uncovered (110) face of molybdenum, surface Mo atom (bonded to 10 Mo, and to Cl of the adsorbate; level with the adsorbate-free surface's top heavy atom; one of 7 alike) beside reacted NbCl5 (split into Cl2Nb (on Mo) and 3 × Cl (on Mo)), surface concentration Γ = 0.89 nm⁻²
functional: r2SCAN+rVV10
remark: other products may be lower
minimum bond distance r_min(Mo–Mo): 2.56 Å
upper end of the Mo–Mo bond-length range: 3.15 Å
d(Mo–Cl_ads): 2.53 Å